Simulation summary

Formula	Case	Theory	Remark	Energy of the adsorbed products relative to the separated reactants [eV]
amorphous SiO2 with 4.1 OH per 100 Å² of surface	reaction [C8H18O3P]* + Ru(tmm)(CO)3 → [C8H18O3P]Ru(tmm)(CO)2* + CO (Ru(tmm)(CO)3 = tricarbonyl(trimethylenemethane)ruthenium) at a full inhibitor layer of octylphosphonic acid (bound by OctPO3H2 + OH* → PC8H18O3* + H2O; 4.1 per nm²), less one molecule per cell,, 1.45 nm² cell	optB88-vdW//r²SCAN+rVV10	not checked against measurements; one patch of a glass that a learned potential made; the reference layer relaxed to a lower form; the slab has a lower form	1.41